DFT results

Q: What does r2SCAN+rVV10//rev-vdW-DF2 give for MoO<sub>2</sub>I<sub>2</sub>(a) + Si(CH<sub>3</sub>)<sub>3</sub>(a) → MoO<sub>2</sub>I(a) + SiI(CH<sub>3</sub>)<sub>3</sub>(a) on a Mo(110) surface (remark: the same calculation in rev-vdW-DF2 missed its lab check)?
A: The activation energy relative to the separately adsorbed reactants is 2.65 eV.

Q: What does RPBE//rev-vdW-DF2 give for the step in which adsorbed H<sub>2</sub>O and adsorbed Br react to give adsorbed HBr and adsorbed OH on W(110)?
A: The activation energy relative to the separately adsorbed reactants is 1.30 eV.